Simulation summary

crystal, space group, functional, result
Cs₂WBr₄F₂, "C2/m, no. 12", r2SCAN+U+rVV10, average electron effective mass 25.00 m0
PrRh₃C, "Pm-3m, no. 221", r²SCAN, volume-normalised absorption cross-section of a small spherical particle in water over 400–700 nm 10 μm²/μm³; volume-normalised absorption cross-section of a small spherical particle in water over 700–1350 nm 3.7 μm²/μm³